Computed values

Crystal & Space group & Functional & Calculated smallest valence-to-conduction band separation at the same k-point [eV] & measured \\
\hline
Bi2O3 & P4_2/nmc & PBE & 1.67 & Bi2O3 (β, tetragonal, P-421c): band gap = 2.58 eV \\
beta-Fe2O(PO4) & - & r²SCAN & 0.51 & - \\